First-principles data

At the HSE06//r2SCAN+rVV10 level, the reaction 2 N(surface) + 3/2 O2(g) → 3 O(surface) + N2(g) on originally clean (10-10) surface of β-Si3N4 after replacement of 2 N with 3 O per site at a site density of 2.3 nm⁻² (1.32 nm² cell) (remark: not checked against measurements; a rebuilt layer, which a real surface needn't reach) shows a mean reaction energy (from zero up to this coverage) of -12.57 eV.

At the DFT-LDA level, Mg/Ta co-substituted wurtzite AlN with cation-site fractions of 16.7% Mg and 8.33% Ta ((0001) film at +1% biaxial strain, one quasi-random Al36Mg8Ta4N48 cell) (remark: the same calculation in r2SCAN+rVV10 missed its lab check) shows an electromechanical coupling kt² of 18.1 %.

At the RPBE//PBE0-D3(BJ) level, the gas-phase reaction cyclo[C(CCH)CHCHCHCHCH] → cyclo[C(CCH)CHCCCHCH] + H2 (remark: not checked against measurements) shows a reaction enthalpy at 298 K of 364.1 kJ/mol.

According to TASK on r2SCAN geometries, zinc-blende SiC (3C, F-43m) containing 7.6×10²⁰ Ga atoms/cm³ in place of 1.56% of the Si atoms (periodic array of neutral dopants, at the undoped r2SCAN lattice, no spin-orbit coupling) (remark: not checked against measurements) has a shift of the valence band edge on doping (aligned at the host's cores) of 0.108 eV, a spectral weight kept by the valence band edge of 83 %, a share of the valence band edge on Ga of 4.2 %, a shift of the conduction band edge on doping (aligned at the host's cores) of 0.057 eV, a spectral weight kept by the conduction band edge of 99 % and a share of the conduction band edge on Ga of 1.0 %.